Computed values

gaseous NbMe3⁻ (quartet, anion of: trimethylniobium) was studied in ωB97M-V//ωB97X-D3(BJ) (remark: the doublet is spin-contaminated, so the true gap may differ much), where its electronic spin-state splitting E_doublet − E_quartet equals 0.35 eV.
gaseous W(NtBu)⁺ (quartet, cation of: (tert-butylimido)tungsten) was studied in r2SCAN-D4//ωB97X-D3(BJ) (remark: the doublet is spin-contaminated, so the true gap may differ much), where its electronic spin-state splitting E_doublet − E_quartet equals 0.45 eV.
gaseous MoCp(NO)⁻ (quartet, anion of: (cyclopentadienyl)(nitrosyl)molybdenum) was studied in PBE0-D3(BJ)//ωB97X-D3(BJ) (remark: the doublet is spin-contaminated, so the true gap may differ much), where its electronic spin-state splitting E_doublet − E_quartet equals 0.45 eV.
Within PBE0-D3(BJ)//ωB97X-D3(BJ), gaseous Rh(NH2)⁺ (quartet, cation of: amidorhodium) (remark: the doublet is spin-contaminated, so the true gap may differ much) is found to have an electronic spin-state splitting E_doublet − E_quartet of 0.27 eV.
Within PBE0-D3(BJ)//ωB97X-D3(BJ), gaseous TiF (name: titanium monofluoride) (remark: the doublet is spin-contaminated, so the true gap may differ much) is found to have an electronic spin-state splitting E_doublet − E_quartet of 0.61 eV.
Within PBE0-D3(BJ)//ωB97X-D3(BJ), gaseous MoF3(NH2)⁻ (quartet, anion of: amidotrifluoromolybdenum) (remark: the doublet is spin-contaminated, so the true gap may differ much) is found to have an electronic spin-state splitting E_doublet − E_quartet of 0.34 eV.
Within B2GP-PLYP-D3(BJ)//ωB97X-D3(BJ), gaseous CoCl2(PH3) (name: dichloro(phosphine)cobalt) (remark: the doublet is spin-contaminated, so the true gap may differ much) is found to have an electronic spin-state splitting E_doublet − E_quartet of 0.78 eV.
gaseous TiCpMe⁻ (quartet, anion of: (cyclopentadienyl)(methyl)titanium) was studied in r2SCAN-D4//ωB97X-D3(BJ) (remark: the doublet is spin-contaminated, so the true gap may differ much; a ground state's spin is unsure; more diffuse functions might bind the anion more), where its electronic spin-state splitting E_doublet − E_quartet equals 0.23 eV.